DFT results

1. bare W(110) surface, reaction Hf(MeCp)2Me2 → C14H19Hf* + H* (by C-H scission; Hf(MeCp)2Me2 = dimethylbis(methylcyclopentadienyl)hafnium) at a full inhibitor layer of aniline (bound by aniline → C6H6N* + ½ H2; 2.7 per nm²), less one molecule per cell,, cell footprint 1.48 nm²: r²SCAN+rVV10 Bader charge of the reacting W atom at the transition state 0.23 e, Bader charge of the reacting C atom at the transition state -0.36 e, Bader charge of the reacting H atom at the transition state -0.12 e